DFT results

Compound & Symmetry & Functional & Lowest direct exciton binding energy [eV] & Optical gap (lowest bright exciton) [eV] & Refractive index n at 589 nm with electron-hole interaction \\
\hline
Al1 O4 Sb1 & P21, #4 & HSE06+BSE & 1.916 & 3.747 & 1.656 \\